DFT results

Formula, Case, Functional, Ionization energy [eV]
MoSSe, "Bi-on-Mo substitution (next to 4 S and 2 Se) in a sheet, dopant: Bi, 8.33%", GGA-PBEsol, 5.3